First-principles data

Cu (space group Fm-3m), atomic phosphorus adsorbed on the (111) surface, unreconstructed (557) vicinal, 12.4 Å wide terraces bounded by close-packed A steps (square microfacets), P in mid-terrace hcp hollows with 3 bonds to terrace Cu, adsorbates 7.6 Å apart parallel to the steps by PBEsol (remark: not checked against measurements) → energy relative to its best terrace site 0.08 eV
Ru (space group P6_3/mmc), atomic sulfur adsorbed on the (0001) surface, unreconstructed, on the close-packed B step with triangular microfacet, vicinal (01-19), mean terrace 10.5 Å, A and B steps in alternation, one S per 8.1 Å of step edge, step-adsorbed S binding 1 Ru of the step foot, 2 Ru of the terrace and 2 Ru of the step edge by r2SCAN+rVV10 on rescaled PBEsol geometries (remark: not checked against measurements) → energy relative to its best terrace site 0.12 eV
Mo (space group Im-3m), atomic phosphorus adsorbed on the (110) surface, bulk-terminated stepped (5 4 -1) surface, step edge along [1-11], terrace width 11.5 Å, one P per 8.1 Å of step length, step site coordinated to 2 Mo at the foot of the step, 1 Mo on the terrace and 1 Mo at the step edge by PBEsol (remark: not checked against measurements) → energy relative to its best terrace site -0.38 eV
Al (space group Fm-3m), atomic fluorine adsorbed on the (111) surface, unreconstructed vicinal (332), close-packed B-type steps (triangular microfacet), terrace width 13.1 Å, one F per 8.5 Å of step length, F at a step site bound to 1 step-edge Al by RPBE on rescaled PBEsol geometries (remark: not checked against measurements) → energy relative to its best terrace site -0.37 eV
TiN (space group Fm-3m), adsorbed atomic F on the (100) surface, unreconstructed, with the step along [010], on the vicinal (501) surface with terraces 10.5 Å wide, one F per 8.4 Å of step, with F at the step, bonded to 1 Ti of the step's edge and 1 Ti of the step's foot by PBEsol (remark: not checked against measurements) → energy relative to its best terrace site -0.88 eV
NiAl (space group Pm-3m), adsorbed atomic F on the (110) surface, unreconstructed, with the step along [1-11], on the vicinal (5 4 -1) surface with terraces 10.5 Å wide, one F per 9.9 Å of step, with F in the terrace's middle, bonded to 1 Al of the terrace by PBEsol (remark: not checked against measurements) → energy relative to its best terrace site 0.10 eV